DFT results

Crystal & Space group & System & Method & Remark & Result \\
\hline
amorphous mixed oxide of indium, gallium and zinc in the atomic proportions 5:1:6 & - & H atom (of a hydroxyl; nearest O at 0.991 and 1.85 Å; its O has In at 2.12 Å (which has 5 O), In at 2.14 Å (5 O), In at 2.63 Å (6 O)) at interstitial H (charge +1; as a hydroxyl; nearest metals Ga at 2.6 Å, In at 2.7 Å, In at 2.8 Å, In at 2.9 Å and Zn at 3.3 Å) & DFT (r2SCAN) & such values missed their lab check, which had only other elements; a learned potential made the glass & NQCC C_Q for ²H 0.221 MHz; asymmetry η$_{Q}$ of the quadrupole coupling tensor 0.04 \\
gaseous Pt(OH)(dmap) & - & name: (1-dimethylamino-2-propoxo)(hydroxo)platinum & r²SCAN-D4//ωB97X-D3(BJ) & not checked against measurements & vertical ionisation energy (VIE) 7.32 eV; IP_ad 6.93 eV; vertical electron affinity (VEA) 0.34 eV; adiabatic electron affinity EA_ad 0.95 eV \\
atomically adsorbed hydrogen on Ni-covered NiSi$_{2}$(111) (Si-terminated, initial Ni coverage 13.0 per nm²) & - & 1.15 nm² of surface per periodic cell & r²SCAN+rVV10//rev-vdW-DF2 & the same calculation in rev-vdW-DF2 missed its lab check on clean surfaces & ΔE$_{f}$ (vs. H$_{2}$(g)) -0.29 eV; adsorption energy relative to that on the clean surface (positive = destabilized) 0.13 eV \\
amorphous In-Ga mixed oxide with a molar In-to-Ga ratio of 1:5 & - & Ga atom (bonded to 4 O; 3.77 Å from the defect) at an O vacancy (charge 0; the missing O was bonded to 3 Ga; nearest metals Ga at 1.4 Å, Ga at 1.6 Å, Ga at 2.8 Å, Ga at 3.2 Å and Ga at 3.4 Å) & LAK on r²SCAN geometries & such values missed their lab check; a learned potential made the glass & ⁷¹Ga quadrupolar coupling constant C_Q 13.2 MHz \\
bare (10-10) face of beta-Si$_{3}$N$_{4}$ & - & C atom (bonded to 2 H, C and S) of intact adsorbed EtSH, areal coverage of 0.76 per square nanometer & r²SCAN ΔSCF on r²SCAN+rVV10 geometries & its lab check passed, but had no case like this; less sure, as electrons probably drifted into a level that the hole pulls down & BE(C 1s) relative to E$_{vac}$ of the surface prior to adsorption (single-line experimental calibration) 292.16 eV \\
CHCHC* → CHC* + CH* on Si-precovered (14.4 nm⁻²) Ru/Si-terminated CsCl-type RuSi(110) & - & 0.97 nm² of surface per periodic cell & harmonic transition-state theory on RPBE//rev-vdW-DF2 & the barrier may be far too high, as the path may not begin at the reactant's lowest pose; the surface itself rearranges & log10 of the forward rate constant in s⁻¹ at 200 °C -8.5; log10 of the forward rate constant in s⁻¹ at 300 °C -4.7; log10 of the forward rate constant in s⁻¹ at 400 °C -2.0 \\
CdTe (cadmium telluride) & - & In atom occupying a Cd lattice site next to an As atom occupying a Te lattice site (In$_{Cd}$–As$_{Te}$), charge 0, atom: As with 1 In at 2.59 Å and 3 Cd at 2.62 to 2.63 Å, part of the defect & HSE06 ΔSCF on r²SCAN geometries & such values missed their lab check & ΔE$_{B}$(As 3d) relative to As_Te (q = -1) 0.69 eV \\
monoclinic HfO2 & P21/c & Sc on Hf's site next to a vacancy of O, on the O site with 3 Hf neighbours at a mean 2.08 Å, net spin 0 μB at charge +1 and 1 μB at charge 0, in a metastable form at charge 0 & DFT (r2SCAN) & - & total mass-weighted distortion ΔQ (+1/0) 3.24 amu^½ Å; largest single-atom relaxation between charge states +1 and 0 0.24 angstrom \\
hydroxylated hexagonal La$_{2}$O$_{3}$(0001) at a coverage of 10.0 OH per nm² & - & gain peak (mostly the O-H stretch of OH bonded to three La) in the infrared difference spectrum (after less before, reacting groups only, field normal to the surface, 20 cm-1 line width) of the step O-H* + MoO2Cl2 → O-MoO2Cl* + HCl, cell covering 1.2 square nanometres & r²SCAN+rVV10 & not checked against measurements; one of several forms of this termination; the product may have lower forms & gain in integrated IR intensity per cell, taken as that of one line of matching height 8.3 km/mol \\
gas-phase reaction TiF4 + NH3 → TiF3(NH2) + HF & - & - & PBE0-D3(BJ) & not checked against measurements & ΔrS(298 K, 1 bar) 21 J/(mol K) \\
Na substituting for Mo in amorphous Mo$_{2}$C & - & avg. over sites & DFT (r2SCAN) & not checked against measurements; a learned potential made the glass & energy of substitution with Na and Mo chemical potentials taken from the bulk elements 2.34 eV \\
c-indium oxide & - & Ca atom occupying an In lattice site (Ca$_{In}$), In site surrounded by 6 O atoms averaging 2.18 Å away, m$_{tot}$(q = 0) = 1 μB, m$_{tot}$(q = -1) = 0 μB & hybrid DFT (HSE06) & the same atoms are lower as another defect; such barriers missed their lab check, and real ones can be far lower & classical thermal barrier for electron capture from the 1D configuration-coordinate model, starting charge state 0 0.10 eV \\